First-principles data

Y-Ta co-doped m-Hf0.5Zr0.5O2 (P21/c), 12.5 cat% Y and 12.5 cat% Ta, no applied stress, one SQS realization with cell contents Hf12Zr12Y4Ta4O64
functional: hybrid DFT (HSE06)
remark: not checked against measurements
shortest axis of the pseudocubic unit cell: 5.153 Å
intermediate pseudocubic lattice parameter: 5.201 Å
longest pseudocubic lattice parameter: 5.328 Å

polar α-In2Se3-type monolayer Ga2S3 covered with a monolayer of SnS2, 1×1/1×1 stacking, polar layer strained to match, polarization pointing toward SnS2 on its tetrahedral side
functional: rev-vdW-DF2
remark: not checked against measurements
valence band maximum of SnS2 relative to that of the polar layer: -1.165 eV
valence-band maximum (VBM) energy of SnS2 aligned to the vacuum beneath the polar layer: -8.216 eV
conduction band offset of SnS2 relative to the polar layer: -1.399 eV
EC of SnS2 relative to E_vac on the polar-layer side of the stack: -6.706 eV

4H-SiC [P63mc, No. 186], Cl_C–H_i complex, 4H polytype, charge 0, Cs symmetry, local vibrational mode: the 3rd highest of 3, a bend or wag of H across its bond to Si
functional: RPBE at r2SCAN's lattice
mode frequency (harmonic): 1388 cm⁻¹

methylated amorphous SiO2 with 2.8 Si-CH3/nm² and 1.4 OH/nm² (model of SiOCH), reaction O-H* + Ru(EtCp)2 → O-Ru(EtCp)* + EtCpH (Ru(EtCp)2 = bis(ethylcyclopentadienyl)ruthenium), simulation cell cross-section 1.45 nm²
functional: r2SCAN+rVV10
remark: this method missed its lab check on barriers; a higher saddle may lie on the way; one patch of a glass that a learned potential made; the slab may have a lower form
barrier height measured from the adsorbed state: 2.02 eV
energy of the transition state with respect to the separated reactants: 1.18 eV

loss of SiH3 from Rh(SiH3)(CO) to give Rh(CO) in the gas phase
functional: PBE0-D3(BJ)//ωB97X-D3(BJ)
remark: not checked against measurements
BDE(0 K): 2.81 eV

gaseous Nb(NEt2)2⁻, triplet, anion of: bis(diethylamido)niobium
functional: ωB97M-V//ωB97X-D3(BJ)
remark: the singlet is spin-contaminated, so the true gap is probably about twice this
singlet–triplet splitting ΔEST (singlet minus triplet, no ZPE): 0.36 eV

the reaction AlClI2* → AlI2* + Cl* on Al/Ir-terminated IrAl(110)
functional: RPBE//rev-vdW-DF2
remark: further bonds break past the saddle
forward activation barrier from the adsorbed reactant: 0.78 eV
transition-state energy referenced to the vapour-phase reactant: -1.21 eV

ordered In0.125Al0.875N [Cm, No. 8], K_In, atomically ordered alloy
functional: r2SCAN with HSE06 band edges + a polaron self-interaction correction
E_ZPL (electron capture, initial charge -1): 1.86 eV
relaxation energy for electron capture in charge state -1: 0.73 eV
⟨ħω⟩ (e⁻ capture, initial q = -1): 71 meV
lower-bound Huang-Rhys factor for capture of an electron by the defect with charge -1: 10.4
classical electron capture barrier ΔEb (initial charge -1): 0.44 eV
emission linewidth at room temperature for electron capture by the -1 charge state: 0.57 eV

the gas-phase ion-pair formation e⁻ + ReOF5 → ReOF4⁺ + F⁻ + e⁻
functional: PBE0-D3(BJ)//ωB97X-D3(BJ)
remark: not checked against measurements
0 K thermochemical limit for the reaction: 9.92 eV

gaseous MoF3Cl2⁻, anion of: dichlorotrifluoromolybdenum
functional: ωB97M-V//ωB97X-D3(BJ)
multiplicity of the electronic ground state: 3

the gas-phase dissociative ionization e⁻ + AlCl2(OH) → AlCl2⁺ + OH + 2 e⁻
functional: r2SCAN-D4//ωB97X-D3(BJ)
remark: not checked against measurements
0 K thermochemical limit for the reaction: 13.18 eV

V_O+H complex in a-InZnO with In:Zn = 1:2, total charge -1, H lying 2.60 Å from the closest O and forming bonds of 1.79, 2.16 and 2.44 Å to In
functional: DFT (r2SCAN)
remark: a learned potential made the glass; this method's wavenumbers just missed their lab check
highest hydrogen mode frequency, harmonic: 1564 cm⁻¹
QB(H): -0.47 e

inward migration of atomic oxygen at the (110) surface of rhodium, 1.6 O/nm², most stable site at depth ≤ 2.15 Å → most stable site at 2.15–4.3 Å depth
functional: RPBE on rescaled rev-vdW-DF2 geometries
overall activation barrier Ea (not ZPE-corrected): 1.22 eV

SiO2 on Si(001) under 1.5% biaxial tension, Si dangling bond (backed by three Si, a model of the Pb1 centre) near the interface, depth in Si = 1.1 Å, relative to interface 1
functional: hybrid DFT (HSE06)
remark: one site in one model
net spin magnetic moment in charge state +1: 0.00 μB
d_min of the Si atom (bond to Si, q = +1): 2.284 Å
q_IAO(Si), charge state +1: 0.14 e

perovskite SrTiO3 with 1 Mg for Ti and 2 Nb for Ti in 8 formula units, lowest arrangement found, stress-free, space group P1
functional: r2SCAN+rVV10
remark: not checked against measurements; its symmetry isn't settled
mean distance between titanium and its coordinating neighbours: 1.951 Å
length of the shortest bond to any titanium atom: 1.847 Å
effective number of nearest neighbors around Ti: 5.8
largest titanium shift from the ideal position: 0.11 Å
largest oxygen shift from the ideal position: 0.33 Å

InGaZnO4 (amorphous), O atom (bonded to 3 In, 1 Ga and 1 Zn; 3.94 Å from the defect) at an O vacancy (charge +2; the missing O was bonded to 1 In, 1 Ga and 2 Zn; nearest metals Zn at 1.9 Å, Ga at 2.1 Å, Zn at 2.5 Å, In at 3.0 Å and Ga at 3.1 Å)
functional: HSE06 on r2SCAN geometries
remark: such values missed their lab check; a learned potential made the glass
nuclear quadrupole coupling constant C_Q of ¹⁷O: 2.29 MHz